r²SCAN predicts that an O atom (bonded to 2 In and 1 Ga; 3.33 Å from the defect) at interstitial H (charge -1; as H on metal; nearest metals Ga at 1.6 Å, In at 2.8 Å, In at 3.1 Å, In at 3.3 Å and Ga at 3.3 Å) in amorphous InGaZnO_x (In/Ga/Zn molar ratio 4/1/1) (remark: such values missed their lab check; a learned potential made the glass; usually not the lowest form at this charge) has a ¹⁷O quadrupolar coupling constant C_Q of 4.09 MHz and a quadrupolar asymmetry parameter η_Q of 0.33.